A neutral vacancy on the O sublattice (site 1 of 4) in CoP₂O₇ (C2) (30-atom supercell, referenced to the pure elements) was studied in r²SCAN, where its formation enthalpy equals 0.0 eV. Within optB88-vdW, NbPdSi (Pnma) (remark: doubtful: it includes the strain energy of another functional's geometry) is found to have a formation energy of -0.6 eV atom⁻¹. Within WC, SrLa₂Ag (P4mm) is found to have an average DOS within approximately ±0.4 eV of the Fermi level of 1.234 states/eV per atom. An ultrathin sheet of HgTeCl (P-1) (1 ML) was studied in r²SCAN+D3(BJ)+SOC, where its valence band maximum below the vacuum level equals 5.6 eV. The (001) surface of V2W5 (C2/m) (6.9 Å film) was studied in HSE06, where its average DOS within approximately ±0.2 eV of the Fermi level equals 0.687 states/eV per atom. The (001) face of NbSi (P2₁3) (7.5 Å thick) was studied in HSE12s+SOC, where its average DOS within approximately ±0.2 eV of the Fermi level equals 0.458 states/eV per atom. Within HSE12s, Ba₂Ag₃HgGa₆ (P-6m2) is found to have a calculated VBM–CBM gap of 0.0 eV. Within GGA-PBEsol, In substituting for Ga (site 2 of 2) in Sc5Ga3N8 (P2/m) (1 in 6) is found to have a calculated largest gap near EF of 1.073 eV and a calculated energy of the lowest unoccupied state relative to the highest occupied state of 1.073 eV. H substituting for Ti in tetragonal STO (1 out of 8) was studied in GGA-PBEsol (remark: doubtful: the moment doesn't fit the electron count, so bands are partly filled on this k-mesh), where its net μ_spin per cell equals 1.655 μB and its maximum local spin moment equals 0.240 μB. The (110) face of TaNb₂Al (P4/mmm) (7.2 Å thick) was studied in r²SCAN, where its WF equals 4.8 eV. Within GGA-PBEsol, the neutral Ba self-interstitial in BaMg₈Al₄ (I4/mmm) (52-atom host supercell) is found to have an average DOS within approximately ±0.4 eV of the Fermi level of 0.432 states/eV per atom. Ni₃Ge₂ (R-3m) was studied in SevenNet-l3i5 (machine-learned potential), where its single-crystal elastic constant C44 equals 49.45 GPa, its polycrystalline Poisson's ratio ν (Hill average) equals 0.335, its longitudinal wave speed cL in a polycrystal equals 5.108 km s⁻¹, its transverse elastic wave velocity in the polycrystal equals 2.543 km s⁻¹ and its Debye temperature from elastic wave velocities equals 359.5 K. Within SG4, Pd₂AgSn (P4/mmm) is found to have an average DOS within approximately ±0.4 eV of the Fermi level of 0.490 states/eV per atom. Within PET-OMAD-S (machine-learned potential), ScHfAu₄ (P4/mmm) is found to have a formation energy of -0.7 eV atom⁻¹. Within GGA-PBEsol, the (010) face of Ca₃Sc₂HfAs₆ (C2/m) (5.9 Å thick) is found to have a γ_surf of 1.1 J/m2. Within MACE-MPA-0 (machine-learned potential), Al substituting for Sn in Zr₃SnN (Cmcm) (1 out of 6) is found to have a substitution energy of 0.3 eV.